DFT results

1. amorphous Ga-Zn oxide (Ga:Zn = 2:1), O atom (bonded to 3 Ga; 2.94 Å from the defect) at interstitial H (charge -1; as a hydroxyl; nearest metals Ga at 2.4 Å, Ga at 2.6 Å, Ga at 2.9 Å, Zn at 3.0 Å and Ga at 3.1 Å): r²SCAN (remark: not checked against measurements; a learned potential made the glass; metals trap two of the electrons; without the cell's charged background, about 0.2 eV higher per unit of positive charge; with the core hole its sign may differ) initial-state contribution to the O 1s binding energy shift from the average over O atoms in the defect-free film 0.64 eV, ΔEB(O 1s, initial state) with respect to the same site in the defect-free cell -0.04 eV
2. amorphous InGaO_x (In/Ga = 1/2), O atom (bonded to 2 In and 1 Ga; 3.69 Å from the defect) at interstitial H (charge +1; as a hydroxyl; nearest metals Ga at 2.6 Å, Ga at 2.6 Å, Ga at 2.7 Å, Ga at 3.1 Å and In at 3.3 Å): r²SCAN (remark: not checked against measurements; a learned potential made the glass; includes a lasting rearrangement of the glass; without the cell's charged background, about 0.2 eV higher per unit of positive charge; with the core hole its sign may differ) initial-state contribution to the O 1s binding energy shift from the average over O atoms in the defect-free film 0.23 eV, ΔEB(O 1s, initial state) with respect to the same site in the defect-free cell -0.01 eV
3. In-Ga-Zn oxide (amorphous, 3:2:1 metal atomic ratio), O atom (bonded to 1 In, 1 Ga and 1 Zn; 2.52 Å from the defect) at interstitial H (charge +1; as a hydroxyl; nearest metals Ga at 2.4 Å, Zn at 2.7 Å, In at 2.7 Å, Ga at 2.8 Å and In at 3.2 Å): r²SCAN (remark: not checked against measurements; a learned potential made the glass; without the cell's charged background, about 0.2 eV higher per unit of positive charge; with the core hole its sign may differ) initial-state contribution to the O 1s binding energy shift from the average over O atoms in the defect-free film 0.06 eV, ΔEB(O 1s, initial state) with respect to the same site in the defect-free cell 0.05 eV
4. amorphous Ga-Zn oxide (Ga:Zn = 1:1), O atom (bonded to 1 Ga and 3 Zn; 3.87 Å from the defect) at an O vacancy holding one H (charge +1; as H on metal; the missing O was bonded to 1 Ga and 3 Zn; nearest metals Zn at 1.7 Å, Zn at 2.0 Å, Ga at 2.1 Å, Zn at 2.9 Å and Ga at 3.4 Å): r²SCAN (remark: not checked against measurements; a learned potential made the glass; without the cell's charged background, about 0.2 eV higher per unit of positive charge; with the core hole its sign may differ) initial-state contribution to the O 1s binding energy shift from the average over O atoms in the defect-free film 0.19 eV, ΔEB(O 1s, initial state) with respect to the same site in the defect-free cell -0.16 eV
5. amorphous Ga2O3, O atom (bonded to 3 Ga; 3.94 Å from the defect) at an O vacancy holding two H (charge +2; as one H on metal and a hydroxyl; the missing O was bonded to 3 Ga; nearest metals Ga at 1.8 Å, Ga at 1.9 Å, Ga at 2.3 Å, Ga at 3.0 Å and Ga at 3.7 Å): r²SCAN (remark: not checked against measurements; a learned potential made the glass; without the cell's charged background, about 0.2 eV higher per unit of positive charge; with the core hole its sign may differ) initial-state contribution to the O 1s binding energy shift from the average over O atoms in the defect-free film 0.43 eV, ΔEB(O 1s, initial state) with respect to the same site in the defect-free cell 0.05 eV
6. amorphous GaZnO_x (Ga/Zn = 5/1), O atom (bonded to 2 Ga and 1 Zn; 1.61 Å from the defect) at an O vacancy (charge +2; the missing O was bonded to 3 Ga; nearest metals Ga at 1.5 Å, Ga at 2.0 Å, Ga at 2.8 Å, Ga at 3.0 Å and Ga at 3.4 Å): r²SCAN (remark: not checked against measurements; a learned potential made the glass; without the cell's charged background, about 0.2 eV higher per unit of positive charge; with the core hole its sign may differ) initial-state contribution to the O 1s binding energy shift from the average over O atoms in the defect-free film -0.43 eV, ΔEB(O 1s, initial state) with respect to the same site in the defect-free cell 0.00 eV
7. amorphous InGaO_x (In/Ga = 1/1), O atom (bonded to 1 In and 2 Ga; 3.57 Å from the defect) at an O vacancy holding two H (charge 0; as two H on metals; the missing O was bonded to 2 In and 1 Ga; nearest metals Ga at 1.7 Å, In at 2.2 Å, In at 2.2 Å, In at 3.6 Å and Ga at 3.7 Å): r²SCAN (remark: not checked against measurements; a learned potential made the glass; with the core hole its sign may differ) initial-state contribution to the O 1s binding energy shift from the average over O atoms in the defect-free film 0.01 eV, ΔEB(O 1s, initial state) with respect to the same site in the defect-free cell 0.05 eV
8. amorphous In-Ga-Zn oxide (In:Ga:Zn = 2:1:2), O atom (bonded to 3 In and 1 Zn; 3.07 Å from the defect) at an O vacancy (charge 0; the missing O was bonded to 2 In and 1 Zn; nearest metals In at 1.7 Å, In at 1.9 Å, Zn at 2.0 Å, Zn at 2.9 Å and Ga at 3.6 Å): r²SCAN (remark: not checked against measurements; a learned potential made the glass; with the core hole its sign may differ) initial-state contribution to the O 1s binding energy shift from the average over O atoms in the defect-free film 0.05 eV, ΔEB(O 1s, initial state) with respect to the same site in the defect-free cell 0.01 eV
9. amorphous InGaO_x (In/Ga = 2/1), O atom (bonded to 3 In; 3.27 Å from the defect) at an O vacancy (charge +2; the missing O was bonded to 3 In and 1 Ga; nearest metals In at 2.4 Å, Ga at 2.5 Å, In at 2.5 Å, In at 2.6 Å and Ga at 3.3 Å): r²SCAN (remark: not checked against measurements; a learned potential made the glass; includes a lasting rearrangement of the glass; without the cell's charged background, about 0.2 eV higher per unit of positive charge; with the core hole its sign may differ) initial-state contribution to the O 1s binding energy shift from the average over O atoms in the defect-free film 0.20 eV, ΔEB(O 1s, initial state) with respect to the same site in the defect-free cell 0.11 eV
10. amorphous Ga-Zn oxide (Ga:Zn = 1:5), O atom (bonded to 1 Ga and 2 Zn; 3.37 Å from the defect) at an O vacancy (charge 0; the missing O was bonded to 1 Ga and 2 Zn; nearest metals Ga at 1.5 Å, Zn at 1.5 Å, Zn at 1.8 Å, Ga at 3.1 Å and Zn at 3.2 Å): r²SCAN (remark: not checked against measurements; a learned potential made the glass; with the core hole its sign may differ) initial-state contribution to the O 1s binding energy shift from the average over O atoms in the defect-free film -0.09 eV, ΔEB(O 1s, initial state) with respect to the same site in the defect-free cell 0.01 eV
11. amorphous InGaO_x (In/Ga = 3/1), O atom (bonded to 4 In; 3.21 Å from the defect) at an O vacancy (charge 0; the missing O was bonded to 4 In; nearest metals In at 1.7 Å, In at 2.2 Å, In at 2.4 Å, In at 2.8 Å and In at 3.3 Å): r²SCAN (remark: not checked against measurements; a learned potential made the glass; it may ionize in a larger cell; with the core hole its sign may differ) initial-state contribution to the O 1s binding energy shift from the average over O atoms in the defect-free film -0.09 eV, ΔEB(O 1s, initial state) with respect to the same site in the defect-free cell 0.10 eV
12. amorphous In-Ga-Zn oxide (In:Ga:Zn = 1:3:2), O atom (bonded to 1 In, 1 Ga and 1 Zn; 3.22 Å from the defect) at interstitial H (charge -1; as H on metal; nearest metals Zn at 1.8 Å, In at 2.0 Å, Zn at 2.0 Å, Ga at 3.1 Å and Zn at 3.6 Å): r²SCAN (remark: not checked against measurements; a learned potential made the glass; usually not the lowest form at this charge; includes a lasting rearrangement of the glass; without the cell's charged background, about 0.2 eV higher per unit of positive charge; with the core hole its sign may differ) initial-state contribution to the O 1s binding energy shift from the average over O atoms in the defect-free film -0.17 eV, ΔEB(O 1s, initial state) with respect to the same site in the defect-free cell -0.03 eV
13. In-Ga-Zn oxide (amorphous, 1:4:1 metal atomic ratio), O atom (bonded to 2 In, 1 Ga and 1 Zn; 2.52 Å from the defect) at an O vacancy holding one H (charge -1; as H on metal; the missing O was bonded to 1 In and 2 Ga; nearest metals In at 1.7 Å, Ga at 1.9 Å, Ga at 1.9 Å, Ga at 3.2 Å and Ga at 3.6 Å): r²SCAN (remark: not checked against measurements; a learned potential made the glass; metals trap two of the electrons, and in HSE06 such forms are almost never as stable as charge +1; without the cell's charged background, about 0.2 eV higher per unit of positive charge; with the core hole its sign may differ) initial-state contribution to the O 1s binding energy shift from the average over O atoms in the defect-free film -0.22 eV, ΔEB(O 1s, initial state) with respect to the same site in the defect-free cell -0.06 eV
14. amorphous InZnO_x (In/Zn = 5/1), O atom (bonded to 2 In and 2 Zn; 3.75 Å from the defect) at an O vacancy holding one H (charge +1; as H on metal; the missing O was bonded to 3 In and 1 Zn; nearest metals In at 1.8 Å, In at 2.0 Å, Zn at 2.2 Å, In at 2.4 Å and In at 3.4 Å): r²SCAN (remark: not checked against measurements; a learned potential made the glass; includes a lasting rearrangement of the glass; without the cell's charged background, about 0.2 eV higher per unit of positive charge; with the core hole its sign may differ) initial-state contribution to the O 1s binding energy shift from the average over O atoms in the defect-free film 0.52 eV, ΔEB(O 1s, initial state) with respect to the same site in the defect-free cell 0.02 eV
15. amorphous In-Ga-Zn oxide (In:Ga:Zn = 1:1:4), O atom (bonded to 1 In and 3 Zn; 2.92 Å from the defect) at an O vacancy holding two H (charge 0; as two H on metals; the missing O was bonded to 2 In and 2 Zn; nearest metals In at 2.0 Å, Zn at 2.1 Å, Zn at 2.2 Å, In at 2.9 Å and Ga at 3.1 Å): r²SCAN (remark: not checked against measurements; a learned potential made the glass; with the core hole its sign may differ) initial-state contribution to the O 1s binding energy shift from the average over O atoms in the defect-free film -0.14 eV, ΔEB(O 1s, initial state) with respect to the same site in the defect-free cell 0.18 eV
16. amorphous In-Ga-Zn oxide (In:Ga:Zn = 1:2:1), O atom (bonded to 1 In, 2 Ga and 1 Zn; 2.91 Å from the defect) at an O vacancy (charge +2; the missing O was bonded to 1 In and 2 Ga; nearest metals In at 2.4 Å, Ga at 2.4 Å, Zn at 2.7 Å, Zn at 2.8 Å and Zn at 3.0 Å): r²SCAN (remark: not checked against measurements; a learned potential made the glass; without the cell's charged background, about 0.2 eV higher per unit of positive charge; with the core hole its sign may differ) initial-state contribution to the O 1s binding energy shift from the average over O atoms in the defect-free film 0.82 eV, ΔEB(O 1s, initial state) with respect to the same site in the defect-free cell 0.12 eV
17. In-Ga-Zn oxide (amorphous, 2:3:1 metal atomic ratio), O atom (bonded to 1 In and 2 Ga; 3.90 Å from the defect) at an O vacancy (charge 0; the missing O was bonded to 2 In and 2 Ga; nearest metals In at 1.9 Å, Ga at 1.9 Å, Ga at 2.4 Å, In at 2.4 Å and In at 3.6 Å): r²SCAN (remark: not checked against measurements; a learned potential made the glass; with the core hole its sign may differ) initial-state contribution to the O 1s binding energy shift from the average over O atoms in the defect-free film -0.80 eV, ΔEB(O 1s, initial state) with respect to the same site in the defect-free cell -0.17 eV
18. In-Ga-Zn oxide (amorphous, 2:1:3 metal atomic ratio), O atom (bonded to 1 In and 2 Zn; to 2 In and 2 Zn without the defect; 3.00 Å from the defect) at an O vacancy holding one H (charge +1; as H on metal; the missing O was bonded to 1 Ga and 3 Zn; nearest metals Zn at 1.8 Å, Zn at 2.0 Å, Zn at 2.3 Å, Ga at 2.9 Å and Zn at 3.4 Å): r²SCAN (remark: not checked against measurements; a learned potential made the glass; without the cell's charged background, about 0.2 eV higher per unit of positive charge; with the core hole its sign may differ) initial-state contribution to the O 1s binding energy shift from the average over O atoms in the defect-free film -0.24 eV, ΔEB(O 1s, initial state) with respect to the same site in the defect-free cell 0.10 eV
19. In-Ga-Zn oxide (amorphous, 1:3:6 metal atomic ratio), O atom (bonded to 1 In and 2 Ga; 3.53 Å from the defect) at an O vacancy holding one H (charge -1; as H on metal; the missing O was bonded to 1 In, 1 Ga and 2 Zn; nearest metals Zn at 1.9 Å, Zn at 2.0 Å, Ga at 2.0 Å, In at 2.2 Å and Zn at 2.8 Å): r²SCAN (remark: not checked against measurements; a learned potential made the glass; it may ionize in a larger cell; metals trap two of the electrons, and in HSE06 such forms are almost never as stable as charge +1; without the cell's charged background, about 0.2 eV higher per unit of positive charge; with the core hole its sign may differ) initial-state contribution to the O 1s binding energy shift from the average over O atoms in the defect-free film -0.10 eV, ΔEB(O 1s, initial state) with respect to the same site in the defect-free cell -0.32 eV
20. amorphous In-Ga-Zn oxide (In:Ga:Zn = 1:1:2), O atom (bonded to 1 In, 1 Ga and 2 Zn; 2.82 Å from the defect) at an O vacancy holding one H (charge +1; as H on metal; the missing O was bonded to 2 In and 2 Zn; nearest metals Zn at 1.7 Å, In at 2.2 Å, In at 2.5 Å, Zn at 2.7 Å and Ga at 3.2 Å): r²SCAN (remark: not checked against measurements; a learned potential made the glass; without the cell's charged background, about 0.2 eV higher per unit of positive charge; with the core hole its sign may differ) initial-state contribution to the O 1s binding energy shift from the average over O atoms in the defect-free film 0.49 eV, ΔEB(O 1s, initial state) with respect to the same site in the defect-free cell 0.26 eV
21. In-Ga-Zn oxide (amorphous, 2:1:1 metal atomic ratio), O atom (neighbours Ga at 1.84 Å (which has 5 O), In at 2.11 Å (6 O), In at 2.30 Å (6 O), In at 2.39 Å (5 O); 2.74 Å from the defect) at interstitial H (charge -1; as H on metal; nearest metals In at 1.8 Å, Ga at 1.9 Å, Ga at 2.7 Å, Ga at 3.2 Å and In at 3.2 Å): r²SCAN (remark: not checked against measurements; a learned potential made the glass; the structure isn't a minimum in HSE06; usually not the lowest form at this charge; includes a lasting rearrangement of the glass; without the cell's charged background, about 0.2 eV higher per unit of positive charge; with the core hole its sign may differ) initial-state contribution to the O 1s binding energy shift from the average over O atoms in the defect-free film -0.25 eV, ΔEB(O 1s, initial state) with respect to the same site in the defect-free cell -0.41 eV
22. amorphous In-Ga-Zn oxide (In:Ga:Zn = 10:1:1), O atom (bonded to 3 In and 1 Zn; 3.65 Å from the defect) at an O vacancy holding two H (charge +2; as one H on metal and a hydroxyl; the missing O was bonded to 2 In and 1 Ga; nearest metals Ga at 1.8 Å, In at 2.0 Å, In at 2.3 Å, In at 3.2 Å and In at 3.5 Å): r²SCAN (remark: not checked against measurements; a learned potential made the glass; without the cell's charged background, about 0.2 eV higher per unit of positive charge; with the core hole its sign may differ) initial-state contribution to the O 1s binding energy shift from the average over O atoms in the defect-free film -0.01 eV, ΔEB(O 1s, initial state) with respect to the same site in the defect-free cell 0.06 eV
23. In-Ga-Zn oxide (amorphous, 5:1:6 metal atomic ratio), O atom (bonded to 3 In and 1 Zn; 3.53 Å from the defect) at an O vacancy with one H 2.7 Å away (charge -1; as H on metal; the missing O was bonded to 1 In, 1 Ga and 1 Zn; the metals nearest to the vacant site are Ga at 1.6 Å, Zn at 1.7 Å, In at 2.3 Å, Zn at 3.2 Å and Zn at 3.7 Å): r²SCAN (remark: not checked against measurements; a learned potential made the glass; it may ionize in a larger cell; metals trap two of the electrons, and in HSE06 such forms are almost never as stable as charge +1; without the cell's charged background, about 0.2 eV higher per unit of positive charge; with the core hole its sign may differ) initial-state contribution to the O 1s binding energy shift from the average over O atoms in the defect-free film -0.39 eV, ΔEB(O 1s, initial state) with respect to the same site in the defect-free cell -0.09 eV
24. amorphous InZnO_x (In/Zn = 2/1), O atom (bonded to 2 In and 2 Zn; 3.57 Å from the defect) at interstitial H (charge -1; as H on metal; nearest metals Zn at 1.6 Å, Zn at 2.4 Å, In at 2.7 Å, In at 3.3 Å and In at 3.4 Å): r²SCAN (remark: not checked against measurements; a learned potential made the glass; usually not the lowest form at this charge; without the cell's charged background, about 0.2 eV higher per unit of positive charge; with the core hole its sign may differ) initial-state contribution to the O 1s binding energy shift from the average over O atoms in the defect-free film -0.23 eV, ΔEB(O 1s, initial state) with respect to the same site in the defect-free cell -0.12 eV